First-principles data

Within rev-vdW-DF2, CF2C(OH)CHC(CF3)OH* → CF3C(O)CHC(CF2)OH* + H* on Al/Cu-terminated η2-CuAl(001) (axes b < c < a) (remark: this method missed its lab check) is found to have a reaction barrier measured from the adsorbed reactant of 0.68 eV and a TS energy vs. gas-phase reactant of -1.66 eV.
Within DFT (PBEsol), polar o-phase HfO2 (Pca21, No. 29) with S at an anion-site fraction of 1.56% (stress: 0, cell: Hf32O63S, polarization switching: homogeneous, path: via tetragonal) (remark: not checked against measurements; the tetragonal structure is no minimum here, so the path may pass by others) is found to have a ferroelectric switching barrier of 94.2 meV per formula unit, an energy difference between the reversed and initial states at fixed dopant positions of 0.1 meV per formula unit and a spontaneous polarisation along c, taken as half the switched charge of 56.3 μC/cm².
Within HSE06 hybrid DFT, C on O's site next to Ti on Zr's site in monoclinic ZrO2 (P21/c) (charge +1, spin 1/2, on the O site with 3 Zr at a mean 2.09 Å, about C1 symmetry, nucleus: Zr with 6 O at 2.04 to 2.28 Å and 1 C at 2.39 Å, 2.39 Å from the atom with the most spin) (remark: hardly checked against measurements for such a metal; this charge is never the stable one; the isotropic part is numerically unsure by about 3 MHz; the isotropic part lacks core polarization) is found to have an A(⁹¹Zr) principal value (smallest in magnitude) of -9.62 MHz, a ⁹¹Zr hyperfine interaction tensor eigenvalue of second-largest magnitude of -10.1 MHz and an A(⁹¹Zr) principal value (largest in magnitude) of -17.9 MHz.
Within r2SCAN ΔSCF, an O atom (neighbours Ga at 1.81 Å (which has 4 O), Ga at 1.90 Å (4 O), Zn at 1.93 Å (3 O); 2.77 Å from the defect) at an O vacancy holding one H (charge +1; as H on metal; the missing O was bonded to 2 Ga and 1 Zn; nearest metals Ga at 1.6 Å, Zn at 2.3 Å, Ga at 2.8 Å, Ga at 2.8 Å and Ga at 3.2 Å) in amorphous Ga-Zn-O with Ga:Zn = 5:1 (remark: not checked against measurements; a learned potential made the glass; without the cell's charged background, about 0.2 eV higher per unit of positive charge) is found to have an O 1s core-level binding energy shift relative to the O average in the defect-free film of 0.64 eV.
AlF2 on Al-terminated Ni2Al3(10-11) was studied in r2SCAN+rVV10//rev-vdW-DF2 (remark: the same calculation in rev-vdW-DF2 missed its lab check), where its formation energy with Al(s), HF(g) and H2(g) as reference states equals -3.92 eV.
HNMe2 adsorbed on bare Si(111), with adatoms and rest atoms (2×2) (not dissociated, surface concentration 0.65E14 cm-2) was studied in rev-vdW-DF2//r2SCAN+rVV10 (remark: the same calculation in r2SCAN+rVV10 missed its lab check), where its adsorption energy, negative when adsorption is favourable equals -1.18 eV.
A Zn atom (bonded to 4 O; 3.94 Å from the defect) at interstitial H (charge +1; as a hydroxyl; nearest metals Zn at 2.2 Å, Zn at 2.5 Å, In at 2.6 Å, In at 2.6 Å and In at 2.8 Å) in amorphous In-Zn-O with In:Zn = 1:2 was studied in r2SCAN meta-GGA (remark: not checked against measurements; a learned potential made the glass; without the cell's charged background, about 0.2 eV higher per unit of positive charge; with the core hole its sign may differ), where its Zn 1s binding energy shift in the initial-state approximation, relative to the Zn mean in the pristine film equals -0.03 eV and its initial-state ΔBE(Zn 1s) vs. the same atom without the defect equals 0.07 eV.
RhF6* → RhF5* + F* on Rh(111) precovered with 6.0 NH/nm² (supercell area of 1.01 nm²) was studied in rev-vdW-DF2 (remark: this method missed its lab check on clean surfaces' barriers; the layer rearranges into a higher form than its reference, and a lower one may exist; any barrier to entering the layer is left out), where its TS energy vs. gas-phase reactant equals -4.10 eV.